| Crystal | Space group | System | Method | Remark | Result |
|---|---|---|---|---|---|
| diamond cubic Si | Fd-3m | neutral F interstitial, 32-atom cell, from the pure elements | DFT (PBE) | - | energy of formation -1.36 eV |
| zinc-blende BP | F-43m | (110) surface, 11.3 Å film | DFT (PBEsol) | doubtful: it includes the strain energy of another functional's geometry | surface formation energy 2.19 J/m2 |
| LiBe2PbGe | P4/nmm | - | DFT (PBE) | - | formation enthalpy 0.19 eV atom⁻¹ |
| Pb4S2SeTe | P-1 | - | HSE06@PBE | - | theoretical largest Eg near the Fermi energy 0.758 eV; theoretical E_LUMO − E_HOMO 0.758 eV |